Simulation summary

| crystal | theory | remark | energy of reaction with all species adsorbed separately [eV] |
|---|---|---|---|
| the reaction CH3C(C)C(CH3)CHO* → CH3C(C)C(CH3)CO* + H* on Ru(10-15) | r²SCAN+rVV10//rev-vdW-DF2 | not checked against measurements | -0.51 |